Relaxed structures from a DFT study of S on N's site in Si3N4 (P63/m)

They can include metastable forms, forms that only their symmetry keeps from distorting, and reference structures, such as a clean host or a free molecule. Many lattices were held, and may come from another functional. Learned potentials proposed many of the starting structures, and made any amorphous part.

A supercell with the defect (47 N, 1 S and 36 Si atoms, charge -3), relaxed in r2SCAN:
84
Lattice="3.8027 -6.5865 -5.8122 3.8027 6.5865 -5.8122 7.6055 0 5.8122" pbc="T T T"
N 6.544 2.161 -9.498
N 6.24 -1.959 -9.438
N 9.993 -0.186 -9.444
Si 7.386 2.666 -8.065
N 8.595 -2.114 -7.976
Si 5.403 -1.515 -7.981
Si 10.01 -1.124 -7.975
N 6.562 2.149 -6.692
Si 7.822 -2.674 -6.524
N 6.232 -1.978 -6.526
N 9.99 -0.179 -6.512
Si 5.171 1.139 -6.528
Si 9.796 1.566 -6.53
N 8.981 2.153 -5.156
Si 7.225 2.607 -5.15
N 5.175 -4.623 -5.099
Si 3.581 -3.923 -5.104
N 3.773 -2.205 -5.111
N 8.673 -2.225 -5.084
N 11.432 -2.225 -5.069
Si 5.367 -1.48 -5.08
Si 13.007 -1.518 -5.078
Si 10.059 -1.164 -5.07
N 5.147 0.209 -5.107
N 12.805 0.202 -5.097
N 7.541 4.371 -5.106
N 4.789 4.47 -5.093
Si 6.211 5.447 -5.088
Si 6.031 -5.041 -3.644
N 7.626 -4.381 -3.636
Si 7.803 -2.637 -3.631
N 6.134 -2.105 -3.637
N 2.389 -0.202 -3.637
N 10.223 -0.23 -3.626
S 7.63 0.23 -3.618
Si 12.689 1.157 -3.638
Si 5.753 1.379 -3.624
Si 2.389 1.538 -3.624
Si 9.556 1.451 -3.628
N 3.965 2.226 -3.619
N 11.304 2.177 -3.642
Si 4.029 3.916 -3.627
N 9.996 4.625 -3.632
N 5.176 -4.622 -2.208
Si 11.246 -3.946 -2.166
N 3.783 -2.203 -2.198
N 8.67 -2.237 -2.171
N 11.428 -2.228 -2.152
Si 5.37 -1.477 -2.191
Si 2.416 -1.153 -2.194
Si 10.053 -1.165 -2.182
N 5.146 0.213 -2.154
N 12.792 0.196 -2.193
N 1.447 1.984 -2.193
Si 9.142 5.013 -2.174
N 8.991 2.163 -2.099
Si 7.233 2.603 -2.102
N 7.537 4.379 -2.143
Si 8.979 -5.449 -0.738
N 10.414 -4.463 -0.741
N 7.613 -4.391 -0.743
Si 7.807 -2.671 -0.731
N 6.222 -1.969 -0.74
N 2.372 -0.201 -0.735
N 9.965 -0.189 -0.74
Si 5.186 1.123 -0.721
Si 2.236 1.526 -0.731
Si 9.818 1.567 -0.728
N 3.817 2.201 -0.701
N 11.416 2.213 -0.733
Si 11.611 3.921 -0.733
N 10.032 4.641 -0.722
N 6.603 2.107 -0.553
N 8.599 -2.173 0.733
Si 5.343 -1.571 0.717
Si 10.012 -1.141 0.721
N 5.16 0.168 0.749
N 9.065 1.993 0.78
Si 7.453 2.637 0.803
Si 7.759 -2.711 2.176
Si 5.186 1.133 2.183
N 6.627 2.115 2.23
N 8.598 -2.162 3.615
N 5.178 0.176 3.635

A supercell with the defect (47 N, 1 S and 36 Si atoms, charge -3), relaxed in HSE06:
84
Lattice="3.8027 -6.5865 -5.8122 3.8027 6.5865 -5.8122 7.6055 0 5.8122" pbc="T T T"
N 6.541 2.163 -9.498
N 6.241 -1.962 -9.439
N 9.995 -0.185 -9.445
Si 7.385 2.668 -8.066
N 8.599 -2.118 -7.977
Si 5.403 -1.516 -7.982
Si 10.012 -1.124 -7.977
N 6.561 2.152 -6.693
Si 7.823 -2.674 -6.525
N 6.233 -1.978 -6.528
N 9.991 -0.178 -6.515
Si 5.17 1.14 -6.527
Si 9.796 1.568 -6.53
N 8.979 2.152 -5.157
Si 7.223 2.606 -5.151
N 5.174 -4.623 -5.098
Si 3.58 -3.921 -5.104
N 3.775 -2.204 -5.112
N 8.673 -2.223 -5.085
N 11.431 -2.224 -5.068
Si 5.37 -1.481 -5.081
Si 13.007 -1.519 -5.078
Si 10.059 -1.161 -5.071
N 5.152 0.21 -5.104
N 12.806 0.202 -5.096
N 7.541 4.369 -5.107
N 4.791 4.468 -5.093
Si 6.213 5.447 -5.089
Si 6.032 -5.038 -3.643
N 7.627 -4.376 -3.635
Si 7.804 -2.63 -3.63
N 6.135 -2.104 -3.637
N 2.39 -0.201 -3.638
N 10.223 -0.227 -3.626
S 7.631 0.224 -3.623
Si 12.685 1.157 -3.637
Si 5.748 1.365 -3.624
Si 2.389 1.539 -3.624
Si 9.552 1.451 -3.628
N 3.969 2.221 -3.621
N 11.299 2.177 -3.641
Si 4.032 3.912 -3.628
N 9.996 4.626 -3.632
N 5.175 -4.622 -2.208
Si 11.245 -3.944 -2.166
N 3.784 -2.202 -2.201
N 8.67 -2.234 -2.168
N 11.428 -2.227 -2.153
Si 5.371 -1.478 -2.191
Si 2.416 -1.153 -2.194
Si 10.053 -1.162 -2.182
N 5.153 0.213 -2.155
N 12.793 0.196 -2.191
N 1.446 1.984 -2.192
Si 9.141 5.011 -2.174
N 8.986 2.157 -2.099
Si 7.231 2.601 -2.1
N 7.536 4.377 -2.142
Si 8.978 -5.449 -0.737
N 10.412 -4.461 -0.741
N 7.613 -4.391 -0.743
Si 7.807 -2.672 -0.73
N 6.222 -1.971 -0.74
N 2.373 -0.2 -0.736
N 9.968 -0.188 -0.739
Si 5.186 1.124 -0.72
Si 2.236 1.527 -0.73
Si 9.817 1.568 -0.727
N 3.817 2.201 -0.701
N 11.415 2.213 -0.733
Si 11.612 3.92 -0.733
N 10.032 4.639 -0.723
N 6.603 2.107 -0.551
N 8.6 -2.173 0.734
Si 5.342 -1.573 0.717
Si 10.014 -1.14 0.721
N 5.16 0.168 0.75
N 9.063 1.994 0.781
Si 7.451 2.639 0.804
Si 7.759 -2.712 2.177
Si 5.184 1.134 2.184
N 6.626 2.117 2.231
N 8.598 -2.162 3.615
N 5.177 0.176 3.636

A supercell with the defect (47 N, 1 S and 36 Si atoms, charge -3), relaxed in PBEsol:
84
Lattice="3.8027 -6.5865 -5.8122 3.8027 6.5865 -5.8122 7.6055 0 5.8122" pbc="T T T"
N 6.525 2.158 -9.496
N 6.25 -1.975 -9.436
N 9.999 -0.169 -9.443
Si 7.371 2.668 -8.064
N 8.608 -2.11 -7.977
Si 5.408 -1.531 -7.98
Si 10.022 -1.11 -7.976
N 6.554 2.144 -6.685
Si 7.837 -2.674 -6.525
N 6.24 -1.985 -6.522
N 9.993 -0.164 -6.512
Si 5.164 1.128 -6.523
Si 9.789 1.582 -6.527
N 5.165 -4.612 -5.099
Si 3.564 -3.922 -5.104
N 3.773 -2.204 -5.112
N 8.69 -2.223 -5.086
N 11.431 -2.226 -5.07
Si 5.372 -1.492 -5.079
Si 13.013 -1.534 -5.078
Si 10.068 -1.149 -5.071
N 5.135 0.201 -5.091
N 12.803 0.188 -5.096
N 8.974 2.175 -5.149
Si 7.204 2.598 -5.13
N 7.538 4.362 -5.102
N 4.804 4.472 -5.092
Si 6.225 5.46 -5.086
Si 6.028 -5.02 -3.643
N 7.63 -4.373 -3.637
Si 7.818 -2.627 -3.632
N 6.139 -2.121 -3.637
N 2.388 -0.188 -3.637
N 10.241 -0.21 -3.626
S 7.634 0.218 -3.614
Si 12.673 1.142 -3.636
Si 5.723 1.353 -3.625
Si 9.558 1.467 -3.627
Si 2.389 1.553 -3.623
N 3.981 2.216 -3.619
N 11.295 2.176 -3.641
Si 4.047 3.912 -3.627
N 10.009 4.623 -3.633
N 5.166 -4.613 -2.206
Si 11.232 -3.945 -2.168
N 3.786 -2.203 -2.197
N 8.687 -2.238 -2.169
N 11.426 -2.227 -2.152
Si 5.377 -1.488 -2.193
Si 2.427 -1.141 -2.193
Si 10.059 -1.15 -2.182
N 5.133 0.206 -2.171
N 12.79 0.183 -2.187
N 1.443 2 -2.196
Si 9.145 4.988 -2.174
N 8.986 2.187 -2.105
Si 7.213 2.593 -2.119
N 7.532 4.37 -2.142
Si 8.969 -5.465 -0.741
N 10.403 -4.471 -0.743
N 7.612 -4.392 -0.741
Si 7.822 -2.674 -0.73
N 6.234 -1.972 -0.744
N 2.374 -0.188 -0.735
N 9.964 -0.174 -0.74
Si 5.178 1.111 -0.724
Si 2.23 1.541 -0.73
Si 9.811 1.583 -0.73
N 3.819 2.201 -0.702
N 11.418 2.212 -0.733
Si 11.629 3.919 -0.733
N 10.045 4.634 -0.722
N 6.6 2.092 -0.558
N 8.614 -2.172 0.734
Si 5.345 -1.594 0.715
Si 10.021 -1.127 0.721
N 5.146 0.151 0.743
N 9.064 2.01 0.781
Si 7.441 2.637 0.802
Si 7.775 -2.713 2.176
Si 5.174 1.119 2.18
N 6.617 2.103 2.228
N 8.614 -2.162 3.614
N 5.165 0.157 3.632

A supercell with the defect (47 N, 1 S and 36 Si atoms, charge -3), relaxed in RPBE:
84
Lattice="3.8027 -6.5865 -5.8122 3.8027 6.5865 -5.8122 7.6055 0 5.8122" pbc="T T T"
N 6.53 2.156 -9.495
N 6.25 -1.969 -9.436
N 9.993 -0.171 -9.443
Si 7.373 2.667 -8.062
N 8.602 -2.105 -7.976
Si 5.409 -1.528 -7.979
Si 10.018 -1.111 -7.975
N 6.559 2.14 -6.682
Si 7.834 -2.673 -6.525
N 6.241 -1.98 -6.521
N 9.988 -0.166 -6.51
Si 5.166 1.129 -6.522
Si 9.789 1.579 -6.526
N 5.164 -4.617 -5.098
Si 3.566 -3.923 -5.104
N 3.772 -2.204 -5.113
N 8.688 -2.224 -5.085
N 11.431 -2.228 -5.072
Si 5.371 -1.489 -5.078
Si 13.013 -1.531 -5.078
Si 10.067 -1.152 -5.071
N 5.134 0.204 -5.089
N 12.808 0.19 -5.095
N 8.976 2.175 -5.148
Si 7.205 2.596 -5.127
N 7.537 4.361 -5.099
N 4.798 4.477 -5.092
Si 6.221 5.459 -5.086
Si 6.027 -5.023 -3.642
N 7.63 -4.375 -3.636
Si 7.815 -2.629 -3.631
N 6.136 -2.124 -3.637
N 2.383 -0.188 -3.637
N 10.248 -0.213 -3.626
S 7.636 0.218 -3.614
Si 12.677 1.144 -3.636
Si 5.735 1.364 -3.624
Si 9.556 1.462 -3.627
Si 2.391 1.552 -3.624
N 3.981 2.219 -3.619
N 11.297 2.177 -3.642
Si 4.044 3.915 -3.627
N 10.01 4.629 -3.634
N 5.165 -4.618 -2.205
Si 11.235 -3.949 -2.169
N 3.784 -2.202 -2.195
N 8.686 -2.239 -2.17
N 11.427 -2.229 -2.152
Si 5.376 -1.485 -2.193
Si 10.058 -1.153 -2.183
Si 2.424 -1.141 -2.194
N 5.131 0.208 -2.172
N 12.795 0.185 -2.186
N 1.445 1.996 -2.196
Si 9.143 4.99 -2.175
N 8.988 2.189 -2.107
Si 7.214 2.59 -2.121
N 7.53 4.369 -2.146
Si 8.971 -5.464 -0.74
N 10.408 -4.476 -0.743
N 7.612 -4.392 -0.741
Si 7.82 -2.672 -0.73
N 6.234 -1.967 -0.744
N 2.369 -0.189 -0.735
N 9.957 -0.175 -0.742
Si 5.18 1.111 -0.726
Si 2.231 1.539 -0.73
Si 9.812 1.582 -0.732
N 3.819 2.202 -0.702
N 11.418 2.213 -0.734
Si 11.626 3.922 -0.734
N 10.044 4.64 -0.723
N 6.605 2.086 -0.56
N 8.61 -2.168 0.733
Si 5.345 -1.591 0.716
Si 10.017 -1.127 0.72
N 5.148 0.152 0.742
N 9.065 2.006 0.78
Si 7.445 2.633 0.8
Si 7.773 -2.711 2.176
Si 5.176 1.118 2.18
N 6.623 2.097 2.227
N 8.61 -2.158 3.613
N 5.167 0.158 3.633
